Computed values

Ti3Cd2B4 (Immm, no. 71) by r²SCAN -> energy of formation -0.68 eV per atom
Ca3Ta4O13 (R3m) by HSE06 -> energy of formation -3.02 eV per atom
LiPt (P-6m2, no. 187) by PBEsol -> bulk modulus 128 GPa
Hg3Zn3Se4S2 (C2, no. 5) by r²SCAN -> electronic permittivity by r2SCAN 7.71
molybdenum(III) oxide (Pbca, no. 61) by r2SCAN+U -> calculated band gap 3.30 eV
TaW2Si (P4/nmm, no. 129) by r²SCAN -> net moment 0.00 μB per atom
Mg7Be15In2Te24 (P1, no. 1) by HSEsol -> net moment 0.04 μB per atom
Rb6IrAu5Sb4 (P2/m, no. 10) by r2SCAN+rVV10 -> bulk modulus 22 GPa
Ag15Cu8Cd(PO4)8 (P1, no. 1) by r²SCAN -> energy of formation -1.26 eV per atom
LuHfTaO6 (201) surface (P212121, no. 19), against: GaAs by r²SCAN (remark: about 0.8 eV more on a face of like energy) -> semilocal ionisation energy 6.75 eV, semilocal electron affinity 2.11 eV
chalcopyrite CuBSe2 by r²SCAN -> energy of formation -0.19 eV per atom
CsLaZnTe3 (Cmcm, no. 63) by r2SCAN+rVV10 -> energy of formation -1.35 eV per atom
lithium pertechnetate (P-1, no. 2) by r²SCAN -> density 3.30 g/cm³, energy above competing phases -169 meV/atom, cohesive energy 4.99 eV/atom
BaSrMn2O6 (P31m, no. 157) by r²SCAN -> net moment 0.00 μB per atom
Zr4O5N2 (C2/m, no. 12) by PBEsol -> calculated band gap 2.94 eV
Sc2AlSiSe4 (P-3m1, no. 164) by HSE06 -> volume 27.4 Å³ per atom